Calculated properties

clean (0001) surface of ruthenium, reaction [C5H14NSi]* + Cu(hfac)2 → hfac* + [C5H14NSi]Cu(hfac)* (Cu(hfac)2 = bis(hexafluoroacetylacetonato)copper) at a full inhibitor layer of (dimethylamino)trimethylsilane (bound by SiMe3(NMe2) → SiC5H14N* + ½ H2; 1.9 per nm²), A = 1.57 nm² per cell / r²SCAN+rVV10 (remark: not checked against measurements) / reaction energy (from the separated reactants to the adsorbed products): -1.51 eV
Si(100)-(2×1):Cl with one Cl per dimer atom, reaction Cl* + HfCp(NMe2)3 → NMe2* + Hf(C5H5)Cl(NMe2)2 (HfCp(NMe2)3 = (cyclopentadienyl)tris(dimethylamido)hafnium), A = 1.18 nm² per cell / optB88-vdW//r²SCAN+rVV10 (remark: not checked against measurements) / reaction energy (from the separated reactants to the adsorbed products): -1.47 eV / reaction energy (from the separated reactants to the separated products): -0.85 eV / desorption energy of the gaseous product: 0.62 eV
clean (110) surface of tungsten, reaction ZrCp(NMe2)3 → Zr(C5H5)(NMe2)2* + NMe2* (ZrCp(NMe2)3 = (cyclopentadienyl)tris(dimethylamido)zirconium) at a full inhibitor layer of (dimethylamino)trimethylsilane (bound by SiMe3(NMe2) → SiC5H14N* + ½ H2; 2.0 per nm²), A = 1.48 nm² per cell / optB88-vdW//r²SCAN+rVV10 (remark: not checked against measurements; a product has no bond to the surface, and might desorb; the inhibitors move aside, over an unknown barrier) / reaction energy (from the separated reactants to the adsorbed products): 0.31 eV
clean (111) surface of iridium, reaction Ru(tmm)(CO)3 → Ru(tmm)(CO)2* + CO* (Ru(tmm)(CO)3 = tricarbonyl(trimethylenemethane)ruthenium) at a full inhibitor layer of (dimethylamino)trimethylsilane (bound by SiMe3(NMe2) → SiC5H14N* + ½ H2; 1.9 per nm²), A = 1.59 nm² per cell / rev-vdW-DF2//r²SCAN+rVV10 (remark: not checked against measurements; the inhibitors move aside, over an unknown barrier) / reaction energy (from the separated reactants to the adsorbed products): -0.83 eV
hydroxylated h-La2O3(0001) with 10.0 OH nm⁻², reaction MoCl5 → MoCl4* + Cl*, A = 1.20 nm² per cell / optB88-vdW//r²SCAN+rVV10 (remark: not checked against measurements; other bonds change too; the slab has a lower form; the surface has many forms, and lower ones may exist) / reaction energy (from the separated reactants to the adsorbed products): -4.13 eV
clean (111) surface of platinum, reaction Ru(EtCp)(dmpd) → C14H19Ru* + H* (by C-H scission; Ru(EtCp)(dmpd) = (2,4-dimethylpentadienyl)(ethylcyclopentadienyl)ruthenium), A = 1.07 nm² per cell / optB88-vdW//r²SCAN+rVV10 (remark: not checked against measurements; its electronic state is in doubt) / reaction energy (from the separated reactants to the adsorbed products, with the surface annealed): -2.35 eV
amorphous HfO2 with 6.7 OH/nm², reaction Hf(NMe2)4 → HfC8H24N4(H)* (in which the surface's O-H bond parts, with what it took from the surface in brackets; Hf(NMe2)4 = tetrakis(dimethylamido)hafnium) at a full inhibitor layer of (3-aminopropyl)triethoxysilane (bound by APTES + H* → SiC7H18NO2* + C2H6O; 1.7 per nm²), A = 1.19 nm² per cell / HSE06-D3(BJ)//r²SCAN+rVV10 (remark: not checked against measurements; one patch of a glass that a learned potential made) / reaction energy (from the separated reactants to the adsorbed products): -0.37 eV
wurtzite CoO(0001) with 5.7 bridging OH per nm² (a model of native cobalt oxide), reaction O-[C6H11]* + MoO2Cl2 → O-MoOCl2(O[C6H11])* at a full inhibitor layer of 3-hexyne (bound by hexyne + H* → C6H11*; 2.8 per nm²), A = 1.40 nm² per cell / optB88-vdW//r²SCAN+rVV10 (remark: not checked against measurements; this method nearly closes the oxide's gap) / reaction energy (from the separated reactants to the adsorbed products): -0.37 eV
bare TiN(100), reaction Mo(CO)6 → Mo(CO)5* + CO* at a full inhibitor layer of 1,3-dimethylimidazol-2-ylidene (bound by IMe → C5H7N2* + ½ H2; 3.4 per nm²), less one molecule per cell,, 1.78 nm² cell / optB88-vdW//r²SCAN+rVV10 (remark: not checked against measurements) / reaction energy (from the separated reactants to the adsorbed products): -0.98 eV
bare (110) face of RuO2, reaction Hf(NMe2)4 → Hf(NMe2)3* + NMe2* (Hf(NMe2)4 = tetrakis(dimethylamido)hafnium), A = 1.18 nm² per cell / RPBE//r²SCAN+rVV10 (remark: not checked against measurements; its electronic state is in doubt; r2SCAN+rVV10's magnetism here may be an artefact) / reaction energy (from the separated reactants to the adsorbed products, with the surface annealed): -1.72 eV
clean TiSi2(001) with the C54 structure, reaction C5H7O2* + H2 → Hacac + H* at a full inhibitor layer of acetylacetone (enol) (bound by Hacac → C5H7O2* + H*; 2.6 per nm²), A = 1.57 nm² per cell / RPBE//r²SCAN+rVV10 (remark: r2SCAN+rVV10 missed its lab check on layers' densities and losses; the slab has a lower form) / reaction energy (from the separated reactants to the separated products): 0.98 eV
Mo(110)-(2×1)-O (0.5 ML, threefold hollow sites), reaction [C4H9S]* + HfCl4 → Cl* + [C4H9S]HfCl3 at a full inhibitor layer of butanethiol (bound by BuSH → C4H9S* + ½ H2; 5.0 per nm²), A = 1.82 nm² per cell / r²SCAN+rVV10 (remark: not checked against measurements) / reaction energy (from the separated reactants to the separated products): 1.07 eV
amorphous SiO2 with 4.1 OH/nm², reaction O-H* + MoO2Cl2 → O-MoO2Cl* + HCl at a full inhibitor layer of (dimethylamino)dimethyl(3,3,3-trifluoropropyl)silane (bound by SiMe2(C2H4CF3)(NMe2) + H* → SiC5H10F3* + C2H7N; 2.1 per nm²), A = 1.45 nm² per cell / rev-vdW-DF2//r²SCAN+rVV10 (remark: not checked against measurements; one patch of a glass that a learned potential made; the slab has a lower form) / reaction energy (from the separated reactants to the adsorbed products): 0.35 eV / reaction energy (from the separated reactants to the separated products): 0.61 eV
amorphous Al2O3 with 7.2 OH per nm², carrying the product of O-H* + MoOF4 → O-MoOF3* + HF, reaction MoOF3* + H2 → MoHF3(OH)*, 1.11 nm² cell / r²SCAN+rVV10 (remark: not checked against measurements; one patch of a glass that a learned potential made; the slab has a lower form) / reaction energy (from the separated reactants to the adsorbed products): 0.90 eV
clean (110) surface of tantalum, reaction MoF6 → MoF4* + F* + F*, A = 1.23 nm² per cell / RPBE//r²SCAN+rVV10 (remark: not checked against measurements; a structure isn't fully relaxed; its electronic state is in doubt; other bonds change too) / reaction energy (from the separated reactants to the adsorbed products, with the surface annealed): -5.60 eV
amorphous Si3N4 with 4.3×10¹⁴ cm⁻² NH2 and 4.3×10¹⁴ cm⁻² NH, reaction N-H* + NiCp2 → N-Ni(C5H5)* + CpH (NiCp2 = bis(cyclopentadienyl)nickel), A = 1.16 nm² per cell / HSE06-D3(BJ)//r²SCAN+rVV10 (remark: not checked against measurements; its edge-sharing tetrahedra may be unusually reactive; one patch of a glass that a learned potential made; the slab has a lower form) / reaction energy (from the separated reactants to the adsorbed products): 0.34 eV / reaction energy (from the separated reactants to the separated products): 0.64 eV / reaction energy (from the separated reactants to the separated products, with the surface annealed): 0.42 eV / desorption energy of the gaseous product: 0.30 eV
4H-SiC(0001), with one OH on each top Si atom, reaction O-H* + Hf(NEtMe)4 → O-Hf(NEtMe)3* + HNEtMe (Hf(NEtMe)4 = tetrakis(ethylmethylamido)hafnium), 1.80 nm² cell / optB88-vdW//r²SCAN+rVV10 (remark: not checked against measurements; on the hexagonally stacked one of this polytype's two terraces; the gaseous product is hardly bound there) / reaction energy (from the separated reactants to the adsorbed products): -1.59 eV
amorphous TiO2 with 4.1 OH/nm², reaction O-H* + Ru(dmpd)2 → O-Ru(dmpd)* + Hdmpd (Ru(dmpd)2 = bis(2,4-dimethylpentadienyl)ruthenium), A = 1.46 nm² per cell / rev-vdW-DF2//r²SCAN+rVV10 (remark: not checked against measurements; one patch of a glass that a learned potential made) / reaction energy (from the separated reactants to the separated products, with the surface annealed): 0.34 eV
Ge(100)-(2×1):H with one H per dimer atom, reaction Ru(EtCp)2 → Ru(EtCp)* + EtCp* (with further changes of bonds; Ru(EtCp)2 = bis(ethylcyclopentadienyl)ruthenium), A = 1.28 nm² per cell / r²SCAN+rVV10 (remark: not checked against measurements; other bonds change too) / reaction energy (from the separated reactants to the adsorbed products, with the surface annealed): 0.37 eV
bare (100) face of TiC, reaction Mo(CO)6 → Mo(CO)5* + CO*, A = 1.21 nm² per cell / optB88-vdW//r²SCAN+rVV10 (remark: not checked against measurements) / reaction energy (from the separated reactants to the adsorbed products, with the surface annealed): -1.31 eV
amorphous Si2N2O with 1.7 NH2, 3.4 OH and 3.4 NH per nm², reaction O-H* + Ru(PhEt)(Et-chd) → O-Ru(PhEt)(Et-chd·H)* (Ru(PhEt)(Et-chd) = (1-ethyl-1,4-cyclohexadiene)(ethylbenzene)ruthenium), 1.18 nm² cell / HSE06-D3(BJ)//r²SCAN+rVV10 (remark: not checked against measurements; its edge-sharing tetrahedra may be unusually reactive; one patch of a glass that a learned potential made; the slab has a lower form) / reaction energy (from the separated reactants to the adsorbed products): -0.38 eV
amorphous MoO3 slab with a surface OH density of 4.1 per nm², modeling the native oxide on molybdenum, reaction Ru(EtCp)2 → C14H17Ru* + H* (by C-H scission; Ru(EtCp)2 = bis(ethylcyclopentadienyl)ruthenium) at a full inhibitor layer of butylphosphonic acid (bound by BuPO3H2 + OH* → PC4H10O3* + H2O; 3.4 per nm²), A = 1.46 nm² per cell / optB88-vdW//r²SCAN+rVV10 (remark: not checked against measurements; one patch of a glass that a learned potential made) / reaction energy (from the separated reactants to the adsorbed products): 0.05 eV
pristine cubic TaN(100), distorted, reaction C4H12NSi* + NH3 → C4H14N2Si + H* at a full inhibitor layer of bis(dimethylamino)dimethylsilane (bound by SiMe2(NMe2)2 → SiC4H12N* + C2H6N*; 1.3 per nm²), A = 1.54 nm² per cell / RPBE//r²SCAN+rVV10 (remark: r2SCAN+rVV10 missed its lab check on layers' densities and losses; a structure isn't fully relaxed; its electronic state is in doubt; the ideal slab's distortion is peculiar to this cell) / reaction energy (from the separated reactants to the separated products): -0.63 eV
copper native-oxide model Cu2O(100) (5.6 bridging OH nm⁻²) with the O-MoF5* formed by O-H* + MoF6 → O-MoF5* + HF, reaction MoF5* + H2 → MoHF4* + HF, A = 1.43 nm² per cell / r²SCAN+rVV10 (remark: not checked against measurements; other bonds change too; the precursor's own reaction is doubtful) / reaction energy (from the separated reactants to the separated products): 1.62 eV / desorption energy of the gaseous product: 0.73 eV